Computed values

PBEsol on HSE06 geometries gives the complex formed by a Mg-for-Hf substitution and a C-for-O substitution in monoclinic HfO2 in P21/c (charge 0, spin 1, on the O site with 3 Hf at a mean 2.08 Å, about C1 symmetry, nucleus: Hf with 6 O at 2.03 to 2.28 Å and 1 C at 2.47 Å, 2.47 Å from the atom with the most spin) (remark: the ground state is unsure; the isotropic part lacks core polarization) an A_iso(¹⁷⁷Hf) of 47.9 MHz and a dipolar ¹⁷⁷Hf hyperfine coupling constant T (A∥ = a_iso + 2T) of 4.71 MHz.